Computed values

harmonic transition-state theory on rev-vdW-DF2 run on reaction Rh(acac)(CO)2* + O* → Rh(CO)2* + CH3C(O)2CHC(CH3)O* on Rh(111), acac: acetylacetonate (remark: this method missed its lab check on barriers; a ligand is bound by another atom than usual; the saddle is only one stage's, and another may be higher; DFT didn't follow the whole path) finished: log10 of the backward rate constant in site⁻¹ s⁻¹ at 300 °C and unit coverages = 8.9
harmonic transition-state theory on r2SCAN+rVV10//rev-vdW-DF2 run on breakup of surface-bound HCOOH into adsorbed HCO and OH fragments on the (0001) face of ruthenium already carrying 2.9 CH2CHCH2 per square nanometer, supercell area of 1.02 nm² (remark: the same calculation in rev-vdW-DF2 missed its lab check on clean surfaces' barriers; an adsorbed state may be short-lived) finished: log10 of the backward rate constant in site⁻¹ s⁻¹ at 300 °C and unit coverages = 4.8
harmonic transition-state theory on optB88-vdW//rev-vdW-DF2 run on the reaction Mo((CH3)3CN)2Cl* + Al(CH3)3Cl* → Mo((CH3)3CN)2(CH3)Cl* + Al(CH3)2Cl* on Mo(110) (remark: the same calculation in rev-vdW-DF2 missed its lab check on barriers; a ligand is bound by another atom than usual; the path may rise further; only an estimate, as no saddle converged; further bonds break past the saddle) finished: log10 of the backward rate constant in site⁻¹ s⁻¹ at 300 °C and unit coverages = 1.8
harmonic transition-state theory on r2SCAN+rVV10//rev-vdW-DF2 run on CH3OH* + F* → CH3O* + HF* over Ir(211) at an F precoverage of 12.8 per nm², supercell area of 1.09 nm² (remark: the same calculation in rev-vdW-DF2 missed its lab check on clean surfaces' barriers; the layer rearranges into a higher form than its reference, and a lower one may exist; an adsorbed state may be short-lived) finished: log10 of the backward rate constant in site⁻¹ s⁻¹ at 300 °C and unit coverages = 9.2